First-principles data

Compound & Space group & System & Theory & Remark & Result \\
\hline
RP-phase Sr$_5$Ti$_4$O$_{13}$ with 4 Ba_Sr per 2 f.u. & - & minimum-energy configuration among those tried, full stress relaxation, space group 42 (Fmm2) & r2SCAN+rVV10 & not checked against measurements & Δr$_{max}$(O) from the ideal site 0.10 angstrom \\
w-AlN & - & yttrium-magnesium pair (Y$_{Al}$–Mg$_{Al}$), lowest formation energy configuration for each q & DD-r2SCAN & not checked against measurements & E(0/+) - E$_{VBM}$ 0.58 eV; pressure dependence of the (+1/0) level above E$_V$, d(E$_T$ − E$_V$)/dP -3 meV/GPa; d(E$_C$ − E$_T$)/dp, +1/0 level 47 meV/GPa \\
amorphous Ga-Zn oxide (Ga:Zn = 1:2) & - & O atom (neighbours Ga at 1.83 Å (which has 4 O), Zn at 1.94 Å (4 O), Zn at 2.01 Å (4 O)), defect-free, quenched sample 6, 1 eV broadening, energy scale calibrated to ZnO's measured peak & r2SCAN with a full core hole & not checked against measurements; a learned potential made the glass & cross section at the 1st of 4 maxima in the O K-edge NEXAFS spectrum 1.03 Mb; X-ray absorption cross-section σ at the 2nd of 4 O K-edge peaks 0.92 Mb; oxygen K-edge X-ray absorption cross section at peak 3 of 4 0.51 Mb; σ$_{abs}$ at the 4th of 4 O K-edge maxima 0.41 Mb \\
pristine Al(111) surface & - & reaction WCl4* → WCl3* + Cl* (further dissociation; following WCl5 → WCl4* + Cl*; the grafted W is bonded to four Al of the surface), 1.10 nm² supercell & r2SCAN+rVV10 & - & ZPE correction to the reaction energy -0.02 eV \\
transition state in the aqueous cleavage of the Si-Si bond of SiH2-Si on an edge of a ten-atom cage cut from silicon and capped with H, as on a (100) face (a cluster model of silicon) by acid hydrolysis with H3O⁺ & - & 3 further explicit waters, etchant at 1 mol/L, direct path with no adduct; at this point: Si-O forms, Si-Si breaks and 2 H transfers & ωB97M-V/SMD//B3LYP-D4 & - & Si(central)–Si(leaving) Wiberg index 0.08; central Si atomic charge (IAO) 0.82 e; IAO charge on the leaving Si -0.29 e; Wiberg bond index of the forming Si–O bond 0.63 \\
a-In–Ga–Zn–O with cation ratio In:Ga:Zn = 3:2:1 & - & In atom (bonded to 6 O at 2.10 to 2.36 Å), non-defective cell, melt-quench realization 8 & HSE06 on r2SCAN geometries & such values missed their lab check, which had only other elements; a learned potential made the glass & ¹¹⁵In C_Q 253 MHz \\
monoclinic HfO$_2$ & - & zirconium-scandium pair (Zr$_{Hf}$–Sc$_{Hf}$), charge +1, spin 1, about C1 symmetry, nucleus: O with 1 Zr at 2.04 Å, 1 Hf at 2.07 Å and 1 Sc at 2.16 Å, 2.56 Å from the atom with the most spin & HSE & - & oxygen-17 hyperfine interaction tensor eigenvalue closest to zero 0.02 MHz; intermediate-magnitude principal value of the ¹⁷O hyperfine tensor 0.48 MHz; largest-magnitude principal value of the ¹⁷O hyperfine tensor -20.4 MHz; core-polarization contribution to the ¹⁷O isotropic hyperfine coupling constant 5.91 MHz \\
P42/nmc tetragonal Hf$_{0.25}$Zr$_{0.75}$O$_2$, Ca on 6.25% of cation sites, compensating O vacancies on 3.12% of O sites & - & zero stress, one Zr$_{23}$Hf$_7$Ca$_2$O$_{62}$ special quasirandom structure (SQS) & HSE06 on r2SCAN+rVV10 geometries & not checked against measurements; the tetragonal cell is distorted, and is tetragonal only on average & highest occupied electronic level measured from that of the polar Pca2_1 structure, with energies lined up at the anions -0.05 eV; ΔE$_{CBM}$ vs polar Pca21 phase (anion alignment) 0.47 eV \\
β-Si3N4 & P63/m & Al on Si's site next to Si on N's site, on the N site with 3 Si neighbours at a mean 1.73 Å, net spin 1 μB at charge +3 and 0 μB at charge +2, in a metastable form at charge +2 & r²SCAN & one charge is never the lowest (negative U); such values missed their lab check & full width at half maximum of the emission band at 0 K for electron capture at charge +3 0.61 eV \\
C & Fd-3m & cleavage through a sheet of interstitial H in the (111) plane, 9.12 H per nm² or 1 per 2 primitive cells of the plane, neutral cell, cut between atomic planes 1.54 Å apart & r²SCAN & the guests' form in the crystal is probably only metastable & cleavage stress σ at an opening of 0.25 Å (unrelaxed) 38.2 GPa; cleavage stress σ at an opening of 0.4 Å (unrelaxed) 41.3 GPa; cleavage stress σ at an opening of 0.45 Å (unrelaxed) 41.2 GPa; cleavage stress σ at an opening of 0.65 Å (unrelaxed) 38.1 GPa; cleavage stress σ at an opening of 0.9 Å (unrelaxed) 24.7 GPa; cleavage stress σ at an opening of 1.4 Å (unrelaxed) 7.50 GPa \\
outward diffusive transport of H at the mixed Al–Ru termination of RuAl(110) & - & most weakly held atom of an adsorbed H layer, 10.5 atoms per nm² (8 per cell), remainder left on the surface, deeper minimum (2.15–4.3 Å) to shallower minimum (≤ 2.15 Å), both lowest-energy sites, tunneling ignored & rev-vdW-DF2 + harmonic transition-state theory & not checked against measurements & log₁₀(k/s⁻¹) at 200 °C 11.5; log₁₀(k/s⁻¹) at 300 °C 11.8; log₁₀(k/s⁻¹) at 400 °C 12.0 \\
fourth transition state in the aqueous cleavage of the Si-Si bond of Si(SiH3)F2-SiH3 (a cluster model of silicon) by F⁻ & - & 6 further explicit waters, etchant at 1 mol/L, associative path; at this point: 2 H transfers & ωB97M-V/SMD//B3LYP-D4 & - & central Si atomic charge (IAO) 1.64 e; IAO charge on the leaving Si -0.13 e \\
polar orthorhombic (Pca21) Hf0.5Zr0.5O2 with Gd on 6.25% of the cation sites, Ti on 3.12% of the cation sites and compensating vacancies on 1.56% of the O sites & - & stress-free, one quasi-random Zr15Hf14Gd2TiO63 cell, single domain, axis 1 the long one and 3 along the polarization as counted from fluorite & GGA-PBEsol & not checked against measurements; functionals disagree widely & piezoelectric constant e$_{33}$ -1.17 C/m2 \\
GaN(0001) with 0.75 ML F (relative to top-layer Ga) & - & etch step *GaF2 + HF(g) → *GaF2-F + H (on 1 N) (HF splitting its H-F bond), 1.05 nm² supercell & r2SCAN+rVV10 & not checked against measurements; other bonds change too; the polar slab has an unscreened field; the product isn't quite the equation's & reaction energy from the separated reactants to the product -0.48 eV \\
elementary step Si$_2$H$_6$* + Cl* ⟶ SiH$_3$SiH$_2$* + HCl* on Cl-precovered Ru(0001) at 5.9 Cl per nm² & - & supercell area of 1.02 nm² & optB88-vdW//rev-vdW-DF2 & the same calculation in rev-vdW-DF2 missed its lab check on clean surfaces' barriers; an adsorbate has partly split; the barrier may be too high, as the path starts above the reactants' lowest state; a lower path, on which other bonds change too, may exist; the barrier may be too low, as DFT didn't follow the whole path & E$_{TS}$ − E(separately adsorbed products) 1.33 eV \\
CF$_3$C(O)$_2$CHC(CF$_3$)O* + O* → CF$_3$C(O)$_2$CC(CF$_3$)O* + OH* step on the (100) surface of Ir & - & - & rev-vdW-DF2 & not checked against measurements & reaction energy for separately adsorbed reactants and products -0.21 eV \\
silicon (100) surface (2×1) whose dimers each carry one hydrogen atom and one NH$_2$ group, with all the groups on the same side of the row & - & surface N atom (bonded to 2 H and Si, and to Ta of the adsorbate; donating an H bond to N; 0.1 Å below the adsorbate-free surface's top heavy atom) beside intact adsorbed TaCl5, coverage = 0.85/nm2 & r2SCAN on r2SCAN+rVV10 geometries & - & net Bader charge of the nitrogen atom in the ground state -1.62 e; atoms-in-molecules (AIM) charge on N with the core vacancy present and its charge counted -1.48 e \\
low-cristobalite SiO$_2$(101) (single-silanol coverage: 4.9 nm⁻²) & - & band of the bend of CH bonded to two C and Ru (the 7th highest in wavenumber of 8 such; one mode per cell) at the reacting site after the step Ru(chd)(CO)3 → Ru(chd)(CO)2* + CO (chd = 1,3-cyclohexadiene), 1.6 nm² surface cell & rev-vdW-DF2 & such values missed their lab check in r2SCAN+rVV10; the product may have lower forms & harmonic vibrational wavenumber ν̃ 897 cm^-1 \\
short-circuited W(110)/Pca2_1-ZrO$_2$(001)/W(110) heterostructure & - & 8 cation planes thick, bcc W strained to fit the film, abrupt single-domain model, polarization counted from cubic fluorite, with 1/2 F added for each outermost cation at its top interface, polarized away from the top interface & HSE06 band edges on the r2SCAN+rVV10 line-up & this method missed its lab check & electron injection barrier at the electrode from which the polarization points away 1.71 eV; electron Schottky barrier height with polarization pointing toward the interface 2.30 eV; Φ$_p$ (P pointing away from the interface) 3.84 eV; hole barrier Φ$_h$ at the interface with positive bound polarization charge 3.25 eV \\
α-GeTe & R3m & interstitial Au & r2SCAN+rVV10 with HSE06 band edges & a lower state may be missing; spin-orbit coupling matters here, and is left out; less sure for a partly filled d or f shell; this method missed its lab check & E(-/+) - E$_{VBM}$ 0.52 eV; E$_{CBM}$ - E(-/+) 0.20 eV \\
hydroxylated anatase TiO$_2$(001) at a terminal OH coverage of 4.7 nm⁻² & - & C atom (bonded to 2 H, C and Si) of intact adsorbed Si(nPr)Cl3, coverage = 0.78/nm2 & HSE06 ΔSCF on r2SCAN+rVV10 geometries & its lab check passed, but had no case like this; the real surface's full reconstruction is left out & C 1s BE (vs. E$_{vac}$ of the adsorbate-free surface, one-point calibration to experiment) 289.59 eV \\
3C-SiC & F$\bar{4}$3m & silicon-site copper, 3C polytype, charge 0, spin 3/2, about Td symmetry, nucleus: Si with 4 C at 1.89 Å, 5.34 Å from the atom with the most spin, mean of 12 alike & HSE & the isotropic part lacks core polarization & ²⁹Si isotropic hyperfine coupling constant 0.85 MHz; axial spin-dipolar term b of the ²⁹Si A-tensor (A∥ = a$_{iso}$ + 2b) -0.12 MHz \\
ZnInGaO$_4$ & R3m & gallium-site cerium, ordered cell, q = +1, no phonon-electron scattering, n$_{def}$ = 1e20 cm⁻³, isotropic average & r2SCAN + T-matrix and Boltzmann transport & this method missed its lab check on dopants that give free carriers; the defect's scattering is probably a little low; the real, disordered material conducts heat much less well & lattice thermal conductivity at room temperature with defect scattering from force-constant changes only 20.6 W/(m·K) \\
MFM capacitor at V = 0 (film: Pca21 Hf$_{0.5}$Zr$_{0.5}$O$_2$ (001), both electrodes: TaN (111) with Ta termination) & - & 8 cation planes thick, ordered alloy, rock-salt TaN strained to fit the film, abrupt single-domain model, polarization counted from cubic fluorite, with 1/2 O removed and 1/2 F added for each outermost cation at its top interface, at the top electrode & RPBE on r2SCAN+rVV10 geometries & the same calculation in r2SCAN+rVV10 missed its lab check; an electrode reconstructed; includes any change in the interface's bonding & change in the interfacial barrier E$_C$ − E$_F$ on ferroelectric switching (P away from minus toward the electrode) -0.36 eV \\